First-principles data

4H-SiC (P63mc) with Tl on 2.78% of the C sites (1.3×10²¹ cm⁻³), periodic array of neutral dopants, site beside 4 Si (hexagonal), at the undoped r2SCAN lattice, site symmetry 3m, no spin-orbit coupling by TASK on r2SCAN geometries (remark: not checked against measurements; another form is close in energy, and other methods may prefer it) -> theoretical mean energy of the third-lowest minority-spin impurity band in the gap (above the valence band edge) 2.28 eV, theoretical bottom of the third-lowest minority-spin impurity band in the gap (above the valence band edge) 1.86 eV, theoretical top of the third-lowest minority-spin impurity band in the gap (above the valence band edge) 2.59 eV, filling of the third-lowest minority-spin impurity band in the gap 39 %, share on Tl of the third-lowest minority-spin impurity band in the gap 31 %, share on Tl's neighbors of the third-lowest minority-spin impurity band in the gap 24 %